DFT results

compound; symmetry; system; functional; remark; result
GaNbO4; C2/m; chlorine replacing oxygen, atomic position 4i: 0.14, 0, 0.02; r2SCAN with HSE06 band edges; -; classical nonradiative hole-trapping barrier (defect charge 0 before capture) 4.35 eV
PbTiO3; C2/c; nickel replacing titanium, crystallographic site 4e, x/a = 0, y/b = 0.7, z/c = 0.25; r2SCAN with HSE06 band edges; further charges may be stable; classical barrier height E_b for radiationless electron capture at defect charge -1 0.22 eV
BaV2TeO8; P2_1/c; fluorine replacing oxygen, crystallographic site 4e, x/a = 0.37, y/b = 0.54, z/c = 0.95; r2SCAN with HSE06 band edges; further charges may be stable; classical nonradiative hole-trapping barrier (defect charge 0 before capture) 0.29 eV